First-principles data

formula  space group  functional  frequency of the most intense IR-active phonon [cm^-1]  integrated molar absorption coefficient of the strongest IR band [km/mol]  total IR intensity [km/mol]  highest polar LO phonon frequency [cm^-1]
Ba₂SiTe₂Se₂  P2₁/m  r²SCAN+rVV10 and r²SCAN  370  370  1355  421